DFT results

Crystal & Symmetry & Method & Remark & Formation energy [eV/atom] \\
\hline
ordered Y$_{2}$P$_{0.5}$As$_{0.5}$Bi & P2/m, #10 & PET-OMat-S (machine-learned potential) & - & -1.21 \\
WRuAg2 & I-4m2 & HSE06 & - & 0.68 \\
Cs$_{2}$Ge$_{2}$O$_{3}$ & R$\bar{3}$m, #166 & r²SCAN+rVV10 & - & -1.56 \\
In$_{6}$N$_{2}$P$_{2}$SbAs & P1, #1 & vdW-DF-cx & doubtful: it includes the strain energy of another functional's geometry & 0.02 \\
In3Ga2AlSb6 & Pmm2 & r²SCAN+D3(BJ)-ATM & - & -0.20 \\
WPt3 & P4/mmm & LDA & - & -0.26 \\
Mg$_{2}$Hg$_{4}$Se$_{5}$Te & P3m1, #156 & r²SCAN & - & -0.61 \\
Sr$_{2}$NbSnO$_{6}$ & I4/m, #87 & SOGGA & - & -2.55 \\
Mo2RuNi & P4/mmm & RPA@r²SCAN & - & 0.01 \\
HfNbPtS$_{6}$ & P3m1, #156 & GGA-PBEsol & doubtful: it includes the strain energy of another functional's geometry & -1.08 \\
FeCoNi & I4mm, #107 & r²SCAN & - & -0.05 \\
Ba4SiGeO4Se4 & Pm & r²SCAN+rVV10 & - & -2.34 \\
ScZrRu$_{2}$ & Fm$\bar{3}$m, #225 & r²SCAN & - & -0.72 \\
Rb$_{2}$H$_{2}$S & C2/c, #15 & LDA & - & -0.83 \\
Ti4Nb7Mo & I4/mmm & SevenNet-l3i5 (machine-learned potential) & - & -0.01 \\
CdAgCu & I4mm, #107 & HSE06 & - & -0.01 \\
Mo$_{2}$Nb$_{2}$CN$_{3}$ & Pmm2, #25 & SCAN & doubtful: it includes the strain energy of another functional's geometry & -0.87 \\
YSc$_{2}$AlN$_{4}$ & Cmmm, #65 & r²SCAN & - & -1.84 \\
CeCuOSe & P4/nmm, #129 & MACE-MPA-0 (machine-learned potential) & - & -1.99 \\
MgGeSnS$_{3}$ & P3m1, #156 & PET-OMat-S (machine-learned potential) & - & -0.64 \\
ordered PbZnSe$_{0.5}$S$_{0.5}$Te & Pm, #6 & BLYP & - & -0.53 \\
MgHg$_{5}$S$_{3}$Se$_{3}$ & P3m1, #156 & r²SCAN & - & -0.45 \\
In2AlAs2Bi & Imm2 & GGA-PBEsol & - & -0.10 \\
HfPt$_{5}$Al$_{4}$ & P4/mmm, #123 & LDA & doubtful: it includes the strain energy of another functional's geometry & -0.97 \\